Computed values

Crystal  Case  Method  Remark  Result
t-phase ZrO2 (space group P42/nmc) with 3.12 cation% Sr and 3.12 cation% W  stress-free, one quasi-random Zr30SrWO64 cell  LDA  not checked against measurements  short lattice constant of the pseudocubic cell 5.044 Å; second-longest pseudocubic lattice parameter 5.061 Å; longest pseudocubic lattice parameter 5.118 Å
bare ruthenium(0001)  reaction Ru(tmm)(CO)3 → Ru(tmm)(CO)2* + CO* (Ru(tmm)(CO)3 = tricarbonyl(trimethylenemethane)ruthenium) at a full inhibitor layer of isopropanol (bound by iPrOH → C3H7O* + ½ H2; 3.8 per nm²), 1.57 nm² cell  r2SCAN+rVV10  not checked against measurements; the inhibitors move aside, over an unknown barrier  reaction energy from the separated reactants to the adsorbed products -2.31 eV
c-boron nitride  phosphorus replacing boron, neutral, 1e20 defects/cm³  HSE06 (partly with r2SCAN force constants) + T-matrix and Boltzmann transport  the same calculation in r2SCAN missed its lab check; from a small supercell, whose images affect the defect strongly  reduction in lattice thermal conductivity at room temperature 55 %; thermal resistivity increment ΔW (300 K) 1.4 m K/kW
gaseous SiCl2Br  name: bromodichlorosilyl radical  CCSD(T)//ωB97X-D3(BJ)  -  adiabatic ionisation potential (AIP) 7.74 eV
H_i point defect near the interface of a-Al2O3 on a-SiO2  0.3 Å into the amorphous SiO2 from interface 2, bonded to 1 O at charge +1, bonded to 1 Al at charge -1, Fermi level at the VBM of amorphous Al2O3, against H2 molecules  HISS  one site in one model; a lower state of another sort isn't counted; the H stays a proton, with its electrons on the stack's own atoms; not checked against measurements  E^f (q = 0) 2.43 eV
tetragonal (P42/nmc) HfO2 with Be on 3.12% of the cation sites and compensating vacancies on 1.56% of the O sites  clamped to the polar phase's (111) plane at 0% biaxial strain, in its own lowest orientation, one quasi-random Hf31BeO63 cell  r2SCAN  the same calculation in r2SCAN+rVV10 missed its lab check; the tetragonal cell is distorted, and is tetragonal only on average; linear only in small fields; the atoms moved further after the cell was relaxed, which leaves some stress  average low-frequency dielectric constant at constant strain 31.0; static permittivity normal to the film at fixed strain, with its fourfold axis at about 55° to the film's normal 28.3; lowest principal static dielectric constant at constant strain 20.1; intermediate principal value of the clamped static dielectric tensor 33.5; highest principal component of the static clamped-strain permittivity 39.5
non-crystalline In–Ga–Zn oxide with [In]:[Ga]:[Zn] = 3:2:1  O atom (bonded to 2 In and 1 Ga; 3.01 Å from the defect) at an O vacancy (charge +2; the missing O was bonded to 2 In, 1 Ga and 1 Zn; nearest metals Zn at 2.5 Å, In at 2.8 Å, Ga at 2.8 Å, In at 3.3 Å and In at 3.5 Å)  HSE06 on r2SCAN geometries  such values missed their lab check; a learned potential made the glass; includes a lasting rearrangement of the glass  ¹⁷O QCC (C_Q) 5.48 MHz
interstitial hydrogen in amorphous InGaZnO4 quenched at 3 K/ps  charge -1, as a hydroxyl whose O is bonded to Ga at 1.91 Å, Ga at 1.93 Å, with the next O 2.13 Å from H  r2SCAN  a learned potential made the glass; this method's wavenumbers just missed their lab check  harmonic ν(O-H) 3484 cm-1; O–H bond distance 0.980 Å; H Bader charge 0.61 e